Calculated properties

VGe2 (vanadium digermanide) (space group I4/mmm, No. 139) | PET-OMAD-S (machine-learned potential) | volume 14 Å³/atom
Ag6TiY2 (space group P6/mmm, No. 191) | DFT-PBEsol | volume 19 Å³/atom
hcp krypton (space group P63/mmc, No. 194) | r2SCAN+D3(BJ) | lattice constant a 4.026 Å | lattice constant c 6.576 Å | density 3.015 g/cm³ | mean distance to the nearest neighbour 4.026 Å [measured: Kr (fcc, Fm-3m): density 3.07 g/cm³]
AgAuBr2CuI2 (space group Aem2, No. 39) | PET-OMat-S (machine-learned potential) | shear modulus (Hill average) 4.52 GPa | Young's modulus (Hill average) 12.27 GPa | highest zone-centre vibration of the computed cell 168.0 cm⁻¹ | energy relative to the C2 order 1.683 meV/atom | Poisson's ratio (Hill average) 0.359 | longitudinal speed of sound in a polycrystal 1.890 km/s